DFT results

| formula | case | method | remark | result |
|---|---|---|---|---|
| hydroxylated (1̄11) surface of monoclinic HfO₂ with terminal and bridging OH coverages of 2.3 and 2.3 nm⁻², respectively | reaction [C4H9S]* + HfCl4 → Cl* + [C4H9S]HfCl3 at a full inhibitor layer of butanethiol (bound by BuSH + OH* → C4H9S* + H2O; 3.8 per nm²), less one molecule per cell,, 1.31 nm² surface unit cell, gas-phase pressure of 10 Pa | transition-state theory on rev-vdW-DF2//r2SCAN+rVV10 | not checked against measurements; no saddle was found; the adsorbed product is only the whole precursor, with a bridging ligand; the products lie above the transition state; with estimated vibrations | log10(net TOF / s⁻¹) at 150 °C, without competing reactions -4.0; log10(net TOF / s⁻¹) at 250 °C, without competing reactions 0.7; log10(net TOF / s⁻¹) at 350 °C, without competing reactions 2.2 |
| adsorbate-free (111) surface of CoSi₂ whose outermost trilayer is Si-Co-Si | reaction MoCl5 → MoCl4* + Cl* at a full inhibitor layer of butanethiol (bound by BuSH → C4H9S* + H*; 3.6 per nm²), in-plane cell area 1.10 nm² | rev-vdW-DF2//r2SCAN+rVV10 | not checked against measurements; from a constrained structure, not a true saddle | ETS − E(separated reactants) -1.15 eV; ETS(inhibited) − ETS(uninhibited), each at its best site 1.22 eV |
| bare Pt(111) | reaction [C5H4N]* + Ru(tmm)(CO)3 → [C5H4N]Ru(tmm)(CO)2* + CO (Ru(tmm)(CO)3 = tricarbonyl(trimethylenemethane)ruthenium) at a full inhibitor layer of pyridine (bound by pyridine → C5H4N* + ½ H2; 4.2 per nm²), 1.67 nm² cell | optB88-vdW//r2SCAN+rVV10 | not checked against measurements; a structure isn't fully relaxed; other bonds change too; the top may be a constrained point on the way into the layer | ETS − E(separated reactants) 2.43 eV |
| methylated amorphous SiO₂ as a model for SiOCH, with 2.8 Si–CH₃ nm⁻² and 1.4 OH nm⁻² | reaction O-H* + Ir(MeCp)(chd) → O-Ir(chd)* + MeCpH (Ir(MeCp)(chd) = (1,3-cyclohexadiene)(methylcyclopentadienyl)iridium) at a full inhibitor layer of (dimethylamino)trimethylsilane (bound by SiMe3(NMe2) + H* → SiC3H9* + C2H7N; 0.7 per nm²), 1.45 nm² surface unit cell, gas-phase pressure of 10 Pa | transition-state theory on ωB97M-V//r2SCAN+rVV10 | not checked against measurements; one patch of a glass that a learned potential made; the slab may have a lower form; with estimated vibrations | log10(net TOF / s⁻¹) at 150 °C, without competing reactions -18.1; log10(net TOF / s⁻¹) at 250 °C, without competing reactions -14.6; log10(net TOF / s⁻¹) at 350 °C, without competing reactions -12.4 |
| wz-CoO(0001) with 5.7 bridging OH nm⁻², as a model of the native oxide on cobalt | reaction Ru(tmm)(CO)3 → C7H5O3Ru* + H* (by C-H scission, and then H2O leaves to the gas; Ru(tmm)(CO)3 = tricarbonyl(trimethylenemethane)ruthenium) at a full inhibitor layer of butylphosphonic acid (bound by BuPO3H2 → PC4H10O3* + H*; 2.8 per nm²), less one molecule per cell,, 1.40 nm² surface unit cell, gas-phase pressure of 10 Pa | transition-state theory on r2SCAN+rVV10 | not checked against measurements; from a constrained structure, not a true saddle; the highest top is that of the by-product's leaving; the true top may be higher; with estimated vibrations | log10 of the frequency factor for reaction of the adsorbed molecule in s⁻¹ at 250 °C 12.5; log10 of the surface reaction rate constant relative to the adsorbed state, k in s⁻¹, T = 250 °C -3.6 |
| bare W(110) | reaction HfCpCl3 → Hf(C5H5)Cl2* + Cl* (HfCpCl3 = trichloro(cyclopentadienyl)hafnium) at a full inhibitor layer of butanethiol (bound by BuSH → C4H9S* + ½ H2; 6.1 per nm²), 1.48 nm² cell, gas at 10 Pa | transition-state theory on r2SCAN+rVV10 | not checked against measurements; from a constrained structure, not a true saddle; its electronic state is in doubt; with estimated vibrations | log10 of the frequency factor for reaction of the adsorbed molecule in s⁻¹ at 250 °C 12.2; log10 of the surface reaction rate constant relative to the adsorbed state, k in s⁻¹, T = 250 °C -39.5 |
| silicon (100) surface, 2×1 dimer reconstruction, with one hydrogen atom on each dimer atom | reaction Si-H* + MoO2Cl2 → Si-MoO2Cl* + HCl (with one of its O inserted into a bond of the surface), 1.18 nm² surface unit cell, gas-phase pressure of 10 Pa | transition-state theory on HSE06-D3(BJ)//r2SCAN+rVV10 | not checked against measurements; a lower, reacted state exists; a structure isn't fully relaxed; other bonds change too; with estimated vibrations | EA (Arrhenius) for volatile product desorption at 250 °C 0.47 eV; 250 °C desorption rate constant of the gaseous product, as log10(k/s⁻¹) 9.9 |
| a-Si₃N₄ surface bearing 4.3 NH₂ groups and 4.3 NH groups per nm² | reaction [C8H17O3P]H* + HfCp(NMe2)3 → [C8H17O3P]Hf(C5H5)(NMe2)2* + HNMe2 (HfCp(NMe2)3 = (cyclopentadienyl)tris(dimethylamido)hafnium) at a full inhibitor layer of octylphosphonic acid (bound by OctPO3H2 + NH2* → PC8H18O3* + NH3; 4.3 per nm²), less one molecule per cell,, 1.16 nm² surface unit cell, gas-phase pressure of 10 Pa | transition-state theory on rev-vdW-DF2//r2SCAN+rVV10 | not checked against measurements; its edge-sharing tetrahedra may be unusually reactive; one patch of a glass that a learned potential made; the reference layer relaxed to a lower form; the slab has a lower form; with estimated vibrations | Arrhenius activation energy at 250 °C, relative to the adsorbed state 1.88 eV; log10 of the surface reaction rate constant relative to the adsorbed state, k in s⁻¹, T = 250 °C -9.2; log kb (base 10, backward reaction, s⁻¹) at 250 °C -3.1; EA (Arrhenius) for volatile product desorption at 250 °C 0.62 eV; 250 °C desorption rate constant of the gaseous product, as log10(k/s⁻¹) 12.4; log10 of the fraction of impinging molecules that react at 250 °C -23.3 |